chalcopyrite magnesium silicon arsenide, palladium replacing magnesium, site fraction 1/16
functional: r2SCAN meta-GGA
substitution energy: 1.75 eV

tetragonal Rh4 Sb1 Zn3 in I4/mmm, lead replacing antimony, site fraction 1/4
functional: DFT (PBEsol)
substitution energy: 1.19 eV

tetragonal Cu2 Ge1 Te4 Zn1 in I-42m, phosphorus replacing germanium, site fraction 1/4
functional: vdW-DF-cx
remark: doubtful: it includes the strain energy of another functional's geometry
substitution energy: 1.08 eV

In2S3 in I41/amd, As substituting for S (site 1 of 3), 1 in 24
functional: DFT (PBEsol)
substitution energy: 2.17 eV